First-principles data

BiAs2InSe2Te4 [Pm] by r2SCAN+rVV10 -> volume per atom 29.3 Å3/atom